Computed values

4H-carborundum, Be on the Si site paired with F on the C site, 4H polytype, charge 0, spin 1/2, on the hexagonal site of Si and the quasi-cubic site of C, about C1 symmetry, nucleus: Si with 3 C at 1.85 to 1.86 Å, with the most spin by DD-PBE0 on HSE06 geometries (remark: this charge is never the stable one; the isotropic part lacks core polarization) → Fermi-contact hyperfine coupling a for silicon-29 -282 MHz, ²⁹Si anisotropic HFCC A$_{aniso}$ (A∥ = A$_{iso}$ + 2A_aniso) -59.5 MHz
diamond cubic Si in Fd-3m, Cl on Si's site, charge 0, spin 1/2, about C1 symmetry, nucleus: Si with 4 Si at 2.35 to 2.36 Å, 6.82 Å from the atom with the most spin by HSE06 (remark: may be spin-contaminated; rough, as it's sensitive to the k-mesh; the isotropic part lacks core polarization) → Fermi-contact hyperfine coupling a for silicon-29 -45.0 MHz, ²⁹Si anisotropic HFCC A$_{aniso}$ (A∥ = A$_{iso}$ + 2A_aniso) -3.01 MHz